compound	case	theory	remark	¹⁷O QCC (C_Q) [MHz]
a-InGaZnO4 (cooling rate 270 K/ps)	O atom (bonded to 1 In, 2 Ga and 1 Zn; 2.78 Å from the defect) at interstitial H (charge +1; as a hydroxyl; nearest metals Ga at 2.4 Å, Ga at 2.6 Å, In at 2.7 Å, In at 2.8 Å and Ga at 2.9 Å)	LAK on r2SCAN geometries	such values missed their lab check; a learned potential made the glass	2.45